{"compound": "SrNi₂As₂(101)", "space_group": "I4/mmm", "system": "no spin", "method": "r2SCAN", "surface energy σ [J/m2]": 0.79}